Within PBEsol, the (100) surface of SrPdMnGe2 [I-4m2] (6.4 Å film) is found to have a work function φ of 3.7 eV. Within r²SCAN, Ta5NbW6(001) [Immm, No. 71] (20.4 Å film) is found to have a work function φ of 4.9 eV. Au3Ag(100) [I4/mmm, No. 139] (6.1 Å film) was studied in PBEsol, where its work function φ equals 5.0 eV. Within PBEsol, CaRh2Al2(100) [P4/nmm, No. 129] (8.5 Å film) is found to have a work function φ of 4.0 eV. Sc3Ru3BP2(10-10) [P-62m, No. 189] (22.6 Å film) was studied in HSE06, where its work function φ equals 3.5 eV. Within HSEsol, Hf2CoGe2(100) [P4/mbm, No. 127] (6.2 Å film) is found to have a work function φ of 4.1 eV. Within BLYP, Hf2Al(100) [I4/mcm, No. 140] (6.8 Å film) is found to have a work function φ of 2.7 eV. Ta3Au(110) [P4/mmm, No. 123] (9.5 Å film) was studied in r2SCAN+rVV10, where its work function φ equals 4.8 eV. Within r²SCAN, Y5RhPd4(101) [P4/mmm, No. 123] (10.1 Å film) is found to have a work function φ of 3.5 eV. Within HSE06, CaPdAs2(001) [Cmcm, No. 63] (6.9 Å film) is found to have a work function φ of 4.3 eV. Within r²SCAN, VIr5(100) [Cmmm, No. 65] (7.6 Å film) is found to have a work function φ of 5.2 eV. CaMnIrGe2(100) [I-4m2, No. 119] (6.0 Å film) was studied in HISS, where its work function φ equals 3.9 eV.